According to r2SCAN on r2SCAN+rVV10 geometries, intact adsorbed CO2 on O(2×2)/Ru(0001) surface with hcp-site O at 1/4 ML coverage (0.99 nm⁻² coverage) has a work function with the adsorbate of 4.92 eV.